[HISS] V_O–N pair near the amorphous Al2O3/β-Ga2O3(-201) heterointerface, 1.1 Å into the amorphous Al2O3 from interface 1 (remark: one site in one model; shallow levels aren't counted; a more oxidized form may be more stable): lowest-formation-energy charge state, EF at VBM of β-Ga2O3 = 3 e, stable charge with the Fermi level at the CBM of β-Ga2O3 = -1 e